Computed values

Crystal & System & Theory & Remark & Binding energy (positive if bound) relative to interstitial H 5.3 Å into the Ge (Fermi level at the VBM of Ge) [eV] & Binding energy (positive if bound) relative to interstitial H 5.3 Å into the Ge (Fermi level at mid-gap of Ge) [eV] & Binding energy (positive if bound) relative to interstitial H 5.3 Å into the Ge (Fermi level at the CBM of Ge) [eV] \\
\hline
dangling bond on a Ge atom back-bonded to three Ge atoms, with H added, near the interface between HfO2 and Ge(001) & 0.4 Å into the Ge from interface 1, the upper (001) face of Ge against HfO2 & r²SCAN & one site in one model; a lower structure may be missing; not checked against measurements & 1.72 & 1.72 & 1.57 \\